{"compound": "CrPb15S48", "space_group": "Cm", "method": "r2SCAN+rVV10", "ρ_calc [g/cc]": 4.74, "energy relative to competing phases [meV per atom]": 101, "E_coh per atom [eV/atom]": 3.35}
{"compound": "AlB7Fe8Li16O32", "space_group": "C2", "method": "hybrid DFT (HSE06)", "ρ_calc [g/cc]": 3.18, "energy relative to competing phases [meV per atom]": 42}
{"compound": "GaO6Sb3", "space_group": "Cmc2_1", "method": "r2SCAN+rVV10", "ρ_calc [g/cc]": 5.74, "energy relative to competing phases [meV per atom]": 146, "E_coh per atom [eV/atom]": 4.33}
{"compound": "CoGe2Sm", "space_group": "Cmcm", "method": "DFT (r2SCAN)", "ρ_calc [g/cc]": 8.18, "energy relative to competing phases [meV per atom]": -12, "electronic density of states at the Fermi level N(EF) [per eV per atom]": 0.44}
{"compound": "Co5GaMn4", "space_group": "C2/m", "method": "DFT (r2SCAN)", "ρ_calc [g/cc]": 8.49, "energy relative to competing phases [meV per atom]": 51, "E_coh per atom [eV/atom]": 4.09, "electronic density of states at the Fermi level N(EF) [per eV per atom]": 0.66}
{"compound": "O3TaZn", "space_group": "P-1", "method": "DFT (r2SCAN)", "ρ_calc [g/cc]": 7.14, "energy relative to competing phases [meV per atom]": 122, "E_coh per atom [eV/atom]": 5.98}
{"compound": "Ba2NiWO6", "space_group": "Fm-3m", "method": "r2SCAN+U+rVV10", "ρ_calc [g/cc]": 7.79, "energy relative to competing phases [meV per atom]": -40}
{"compound": "Cu2HgSiSe4", "space_group": "I-42m", "method": "r2SCAN+rVV10", "ρ_calc [g/cc]": 6.29, "energy relative to competing phases [meV per atom]": -3, "E_coh per atom [eV/atom]": 3.42, "lab value": "Cu2HgSiSe4 (wurtz-stannite, Pmn21): density = 6.248 g/cm³ (300 K, X-ray)"}
{"compound": "Ag2S", "space_group": "Cmcm", "method": "DFT (r2SCAN)", "ρ_calc [g/cc]": 6.73, "energy relative to competing phases [meV per atom]": -46, "E_coh per atom [eV/atom]": 3.01, "lab value": "Ag2S (P21/c): density = 7.23 g/cm³ (298 K), cohesive energy = 3.03 eV per atom (heats of formation)"}
{"compound": "B2Li2O10TeY2", "space_group": "P2_1/c", "method": "DFT (r2SCAN)", "ρ_calc [g/cc]": 4.32, "energy relative to competing phases [meV per atom]": 39, "E_coh per atom [eV/atom]": 5.86}
{"compound": "CuNaTe2", "space_group": "P2_1/c", "method": "DFT (r2SCAN)", "ρ_calc [g/cc]": 4.76, "energy relative to competing phases [meV per atom]": 83, "E_coh per atom [eV/atom]": 2.79}
{"compound": "O2Rb2Zn", "space_group": "Ibam", "method": "r2SCAN+rVV10", "ρ_calc [g/cc]": 4.85, "energy relative to competing phases [meV per atom]": -15, "E_coh per atom [eV/atom]": 3.28}
{"compound": "stannite Ag2CdS4Sn", "method": "r2SCAN+rVV10", "ρ_calc [g/cc]": 4.94, "energy relative to competing phases [meV per atom]": 13, "E_coh per atom [eV/atom]": 3.36, "lab value": "Ag2CdS4Sn (orthorhombic): density = 4.9521 g/cm³ (X-ray density)"}
{"compound": "Cu2Ge2Th", "space_group": "I4/mmm", "method": "DFT (r2SCAN)", "ρ_calc [g/cc]": 9.56, "energy relative to competing phases [meV per atom]": -48, "E_coh per atom [eV/atom]": 4.81, "electronic density of states at the Fermi level N(EF) [per eV per atom]": 0.30}
{"compound": "F6IrLiNi", "space_group": "P4_2nm", "method": "r2SCAN+U", "ρ_calc [g/cc]": 6.15, "energy relative to competing phases [meV per atom]": 19}
{"compound": "CoInLa4", "space_group": "C2/m", "method": "r2SCAN+rVV10", "ρ_calc [g/cc]": 6.88, "energy relative to competing phases [meV per atom]": 27, "E_coh per atom [eV/atom]": 4.35, "electronic density of states at the Fermi level N(EF) [per eV per atom]": 0.84}